formula	symmetry	case	theory	result
ZrIrAs	P31m, No. 157	neutral arsenic vacancy defect (next to 3 Ir and 6 Zr), supercell of 27 atoms	HISS	DOS near E_F (about ±0.4 eV) 0.361 states/eV per atom
Zr3Nb5C4N4	P1	neutral N vacancy (site 1 of 4), 32-atom cell, from the pure elements	DFT-r2SCAN	formation energy 2.67 eV